1. C40 CrSi2 (space group P6222), (0001) surface, 4.2 Å film: PBE (remark: doubtful) work function 4.36 eV; vs experiment: CrSi2 (P6222): work function 3.7 eV
2. Ge2 Pb1 Si1 (space group #160), (11-20) surface plane, 6.3 Å film: PBE work function 4.18 eV
3. C1 Mo1 Ti1 (space group #156), (11-20) surface plane, 7.5 Å film: PBE work function 3.53 eV
4. Cd1 Mn1 Te2 (space group #164), (11-20) surface plane, 6.1 Å film: LDA work function 4.94 eV
5. Fe1 Ge2 Pd1 Sr1 (space group #119), (100) surface plane, 8.5 Å film: PBEsol work function 3.90 eV
6. NbP (space group I41md), (110) surface, 8.2 Å film: PBEsol work function 4.00 eV
7. AuZn (space group P63/mmc), (10-10) surface, 6.8 Å film: RPBE work function 3.94 eV
8. fluorite-type CoSi2, (110) surface plane, 5.6 Å film: PBE work function 4.67 eV; vs experiment: CoSi2 (Fm-3m): work function 4.4 eV (approximate mid-value of reported values)